DFT results

Fe₅NiC₂ in No. 5; DFT (PBE) (remark: doubtful: it includes the strain energy of another functional's geometry); energy of formation: 0.1 eV per atom
Bi₄S₃Te₃ in No. 12, sheet, 1-layer slab; DFT-LDA; ionization potential: 5.6 eV
Zr₂GaSb(010) slab in No. 38, film 7.7 angstroms in thickness; DFT (PBEsol); work function: 4.0 eV
InGaN₂ in No. 156, tin incorporated on the indium sublattice, 1-in-9 replacement; r2SCAN meta-GGA; lattice constant a: 3.369 Å; lattice constant c: 5.522 Å; mean distance from the doped site to its 4 nearest neighbours: 2.069 Å; change in volume per atom: 0.489 %
B2 RuAl(110) slab in No. 221, film 12.5 angstroms in thickness; r2SCAN meta-GGA (remark: doubtful: it includes the strain energy of another functional's geometry); surface energy: 2.4 J/m²
NiTi2 in Fm-3m; DFT (PBEsol); lattice constant a: 5.765 Å
SnSeO₄ in No. 62; rSCAN (remark: doubtful: it includes the strain energy of another functional's geometry); energy of formation: -1.0 eV per atom
ZnSb₂O₄ in No. 135, neutral lithium interstitial defect, 28-atom cell, μi = μi(pure element); DFT (PBEsol) (remark: doubtful: the cell isn't fully relaxed); defect formation energy: 0.1 eV
PbGeS₃ in No. 14; rev-vdW-DF2; lattice constant a: 7.235 Å; lattice constant b: 10.35 Å; lattice constant c: 6.890 Å; density: 5.019 g/cm³; mean distance to the nearest neighbour: 2.338 Å; β of the conventional cell: 105.2 ° [experiment: density 5.05 g/cm³ (monoclinic)]
ZrTiSi₂ in No. 31; MACE-MPA-0 (machine-learned potential); lowest optical phonon at the zone centre (negative if imaginary): 128.7 cm⁻¹
BaAg₂As₂(100) slab in No. 139, film 6.7 angstroms in thickness; DFT (PBEsol); mean distance to the nearest neighbour: 2.731 Å; distance between the film's outermost nuclei: 4.873 Å; shortest distance between two atoms: 2.485 Å
PbSnCl4, sheet; HSE06@PBE; electron affinity: 4.1 eV
CdZn3O4 in P3m1; SevenNet-l3i5+D3(BJ) (machine-learned potential); energy of formation: -1.3 eV per atom
GeC₂O₆ in No. 21; r2SCAN meta-GGA (remark: doubtful: it includes the strain energy of another functional's geometry); energy of formation: -1.0 eV per atom
tetradymite-type Sb2SeTe2 in R-3m, neutral Se interstitial, under +2% of biaxial strain in the (0001) plane, 35-atom cell; PBE+D3(BJ); largest shift of a host atom: 0.972 Å
KNaGe₇ in No. 156; DFT (PBE); lattice constant a: 6.304 Å; lattice constant c: 5.878 Å; density: 4.683 g/cm³; mean distance to the nearest neighbour: 2.809 Å; shortest distance between two atoms: 2.646 Å